Calculated properties

orthorhombic ordered Ge0.25Si0.75 (Pmc21), [001], [100] shear strain component = +2.25% by Tersoff (force field) -> lowest zone-center optical phonon frequency (negative if imaginary) 120.6 cm^-1
tetragonal Co11 Nb5 (P4mm) by MACE-MPA-0 (machine-learned potential) -> lowest zone-center optical phonon frequency (negative if imaginary) 72.08 cm^-1
cubic Laves phase HfZn2 by PBEsol -> lowest zone-center optical phonon frequency (negative if imaginary) 115.3 cm^-1
LiNbCl6 (R-3) by PBEsol -> lowest zone-center optical phonon frequency (negative if imaginary) 72.69 cm^-1, ε∞ (isotropic average) 4.396, long-wavelength index of refraction (isotropic average) 2.096, birefringence n∥ − n⊥ relative to the optic axis 0.045
trigonal Al2 Pd3 Ti1 (P-3m1) by EAM (force field) -> lowest zone-center optical phonon frequency (negative if imaginary) 70.75 cm^-1
cubic Ga2 Li1 Pd1 (Fm-3m), at 5 GPa by PBEsol -> lowest zone-center optical phonon frequency (negative if imaginary) 166.7 cm^-1
trigonal ordered Cd0.5Zn0.5O (P3m1), under biaxial strain of +4.5% in the (0001) plane by PBE -> lowest zone-center optical phonon frequency (negative if imaginary) 76.53 cm^-1
WC-type niobium(III) nitride (P-6m2) by CHGNet 0.3.0 (machine-learned potential) -> lowest zone-center optical phonon frequency (negative if imaginary) 433.4 cm^-1
cubic Al4 As1 N3 (P-43m) by PBEsol -> lowest zone-center optical phonon frequency (negative if imaginary) 190.5 cm^-1
3C-carborundum (F-43m), -1% [001] uniaxial strain by non-SCC DFTB (tight binding) -> lowest zone-center optical phonon frequency (negative if imaginary) 770.2 cm^-1
tetragonal Cl1 F1 Sn1 (P4/nmm) by PET-OMat-S (machine-learned potential) -> lowest zone-center optical phonon frequency (negative if imaginary) -71.51 cm^-1
wurtzite indium monoarsenide, same cell size and shape as InP by PET-OMat-S (machine-learned potential) -> lowest zone-center optical phonon frequency (negative if imaginary) 16.90 cm^-1
tetragonal indium(II) telluride (I4/mcm), +3% (001) biaxial strain, out-of-plane dimension fixed by SevenNet-l3i5 (machine-learned potential) -> lowest zone-center optical phonon frequency (negative if imaginary) -29.14 cm^-1
tetragonal O4 Sn3 Zn1 (I4mm) by PBE+D3(BJ) -> lowest zone-center optical phonon frequency (negative if imaginary) 79.09 cm^-1, ε∞ (isotropic average) 7.467, long-wavelength index of refraction (isotropic average) 2.733
cubic Ba2 O6 Sn1 Ti1 (Fm-3m), under biaxial strain of +2% in the (001) plane by vdW-DF-C09 -> lowest zone-center optical phonon frequency (negative if imaginary) 109.7 cm^-1
orthorhombic As1 Nb2 O10 Ta1 (Amm2) by PBE -> lowest zone-center optical phonon frequency (negative if imaginary) 60.12 cm^-1